- tetragonal In9Y2La in P4/mmm, Y-site Sc, 1 out of 4: optB88-vdW (remark: doubtful: it includes the strain energy of another functional's geometry) substitution energy 0.59 eV